Computed values

| crystal | symmetry | method | remark | ΔEf [eV/atom] |
|---|---|---|---|---|
| MgO4Zn3 | R3m | DFT (LDA) | - | -1.9 |
| Y2InGa | Amm2 | DFT-r2SCAN | - | -0.7 |
| Al3B2NP4 | R3m | DFT-HSE06 | - | -0.4 |
| MgZn3Te4 | P3m1 | DFT (LDA) | - | -0.5 |
| Au2CuSn | P4/mmm | DFT-HSE06 | - | 0.0 |
| CsK2Nb2O8Y | P-3m1 | DFT (LDA) | doubtful: it includes the strain energy of another functional's geometry | -2.9 |
| GaPdY2 | P4/mmm | MACE-MPA-0 (machine-learned potential) | - | -0.8 |
| BaPdIn2 | Cmcm | PET-MAD-S 1.6 (machine-learned potential) | - | -0.7 |